Simulation summary

When As2Be2Mg [P-3m1] is calculated with r²SCAN, the d_NN(Be–As) is 2.30 Å and the d_NN(Mg–As) is 2.76 Å.
We ran r²SCAN+U on F6RbVZn [Imma] and found that its d_NN(V–F) is 1.91 Å, its d_NN(Zn–F) is 1.97 Å and its d_NN(Rb–F) is 2.97 Å.
We ran r²SCAN on perovskite calcium iridate and found that its d_NN(Ir–O) is 2.01 Å and its d_NN(Ca–O) is 2.26 Å.
When MgCd2O3 [Cc] is calculated with r²SCAN, the d_NN(Mg–O) is 1.96 Å and the d_NN(Cd–O) is 2.19 Å.
When Li2S3Sn [C2/c] is calculated with r²SCAN, the d_NN(Sn–S) is 2.55 Å and the d_NN(Li–S) is 2.56 Å.
When Bi2Te3 (bismuth(III) telluride) [R3m] is calculated with r²SCAN+rVV10, the d_NN(Bi–Te) is 3.05 Å.
We ran r²SCAN on LiDyO2 [Pnma] and found that its d_NN(Li–O) is 1.90 Å and its d_NN(Dy–O) is 2.20 Å.
We ran r²SCAN+rVV10 on V2O5 (vanadia) [C2/m] and found that its d_NN(V–O) is 1.58 Å.
We ran r²SCAN on ZnSe [R3m] and found that its d_NN(Zn–Se) is 2.45 Å.
When Sb2S3 (antimony(III) sulfide) [C2/m] is calculated with r²SCAN+rVV10, the d_NN(Sb–S) is 2.44 Å.
When Na2Ti3Cl8 [C2/m] is calculated with r²SCAN+U, the d_NN(Ti–Cl) is 2.56 Å and the d_NN(Na–Cl) is 2.80 Å.
When BaGeO8V2 [C2/m] is calculated with r²SCAN, the d_NN(V–O) is 1.66 Å, the d_NN(Ge–O) is 1.86 Å and the d_NN(Ba–O) is 2.75 Å.